We ran HSE06 on Mg3GeTe (R3m) and found that its calculated energy gap is 1.13 eV. When FePd15O16 (Fmmm) is calculated with r2SCAN+U, the bulk modulus K is 177 GPa. We ran AMSET (on r2SCAN's bands) on ZnGaAsS (Pmm2) (wavelength: 530, thickness: 600, diameter: 10, bias: 0.5, gap: HSE06, bands: semilocal) and found that its electron drift mobility in the photodiode is 860.2 cm²/Vs and its photodiode hole mobility μh is 252.1 cm²/Vs. We ran r2SCAN on Cs2BiVO6 (P21/m) and found that its mass per unit volume is 5.05 g/cm³, its ΔE vs. competing phases is 12 meV atom⁻¹ and its cohesive energy is 4.44 eV per atom.